Computed values

Q: What does r²SCAN on r²SCAN+rVV10 geometries give for a Xe atom (no bond to the surface) of reacted XeF2 (split into Xe (with no bond to the surface) and 2 × F (on Hf)) on a-HfO2 (6.7 F/nm²) (coverage = 0.84/nm2) (remark: one small patch, and a learned potential made the glass; the surface is metastable, as it has a lower form; other products may be lower)?
A: The ground-state partial charge on Xe from Bader analysis is 0.02 e, the Xe Bader charge (core-hole state, incl. hole charge) is 0.97 e and the Bader electrons gained by the adsorbate upon core-hole creation (overestimates the charge transfer) is 0.08.